First-principles data

We ran r2SCAN+rVV10 on Sr2BiTe [No. 63] and found that its V_zz at the Bi nucleus is 63.5 ×10²¹ V/m², its bismuth electric field gradient (EFG) asymmetry parameter is 1, its modulus of the bismuth nuclear quadrupole coupling e²Qq/h is 648 MHz, its highest Bi NQR frequency is 98.8 MHz, its V_zz at the Te nucleus is -1.24 ×10²¹ V/m² and its tellurium electric field gradient (EFG) asymmetry parameter is 0.09.

We ran r2SCAN meta-GGA on CuAl2Si2O7F2 [No. 62] and found that its conduction-band density-of-states effective mass is 21 mₑ, its effective conduction band density of states (300 K) is 2.4e+21 cm^-3, its energy offset of the next same-spin conduction band is 0.00 eV, its effective hole mass is 44 mₑ, its DOS effective mass m*_DOS (holes) is 19 mₑ and its valence-band effective DOS at 300 K is 2.1e+21 cm^-3.